r²SCAN+rVV10 run on C₁₆H₁₀BrN₄O₃Re in P-1, no. 2 finished: magnitude of e²qQ/h at the Br site = 220 MHz, max. NQR freq. (Br) = 110 MHz
r²SCAN+rVV10 run on Rb₂MgGeTe₄ in I-42m, no. 121 finished: magnitude of e²qQ/h at the Mg site = 3.19 MHz, max. NQR freq. (Mg) = 0.957 MHz, principal component of the electric field gradient at the germanium site = -0.39 ×10²¹ V/m², EFG asymmetry (Ge) = 0.00, magnitude of e²qQ/h at the Ge site = 1.86 MHz, max. NQR freq. (Ge) = 0.310 MHz
DFT-r2SCAN run on PmZnSbO in P4/nmm, no. 129 finished: magnitude of e²qQ/h at the Sb site = 64.6 MHz, max. NQR freq. (Sb) = 19.4 MHz, principal component of the electric field gradient at the oxygen site = 0.011 ×10²¹ V/m², EFG asymmetry (O) = 0.00, magnitude of e²qQ/h at the O site = 0.0070 MHz, max. NQR freq. (O) = 0.0021 MHz
DFT-r2SCAN run on GdCu₂ScO₂Se₂ in P4mm, no. 99 finished: magnitude of e²qQ/h at the Cu site = 7.49 MHz, max. NQR freq. (Cu) = 3.77 MHz, principal component of the electric field gradient at the scandium site = 5.94 ×10²¹ V/m², EFG asymmetry (Sc) = 0.00, magnitude of e²qQ/h at the Sc site = 31.6 MHz, max. NQR freq. (Sc) = 6.77 MHz